With PBEsol, we obtain for B<sub>3</sub>P<sub>2</sub>Sb (P3m1) (-0.5% biaxial strain parallel to (0001)) a V/N of 13.5 Å³/atom.
Calculations on SrCaCd2 (Amm2) with PBEsol yield a V/N of 31.3 Å³/atom.
Calculations on beryllium telluride (BeTe) (P4<sub>2</sub>/mnm) with vdW-DF2 yield a V/N of 25.3 Å³/atom.
With HSE06, we obtain for intermetallic HfTiCu (P4/nmm) a V/N of 17.1 Å³/atom.